rhombohedral silicon monotelluride (0001) surface in No. 166
functional: r2SCAN+rVV10
E$_{surf}$: 0.1 J/m^2

tetragonal Mo$_{5}$B$_{3}$ (213) surface in No. 140
functional: r2SCAN meta-GGA
E$_{surf}$: 3.0 J/m^2